Simulation summary

[r²SCAN] ScRhGe (P-62m): states at the Fermi level = 0.34 per eV per atom